DFT results

β-Ga1.25Al0.75O3/β-Al1.25In0.5Ga0.25O3 on β-Al1.25In0.5Ga0.25O3(001)
functional: a dielectric-dependent hybrid+SOC
electron barrier from the first layer into the second: -0.115 eV
calculated first layer's gap: 5.608 eV
calculated second layer's gap: 5.581 eV

Si0.71875Ge0.28125/Si0.875Ge0.125 on Si(001)
functional: HSE06+SOC
electron barrier from the first layer into the second: -0.056 eV
hole barrier from the first layer into the second: 0.163 eV
calculated first layer's gap: 0.915 eV
calculated second layer's gap: 1.022 eV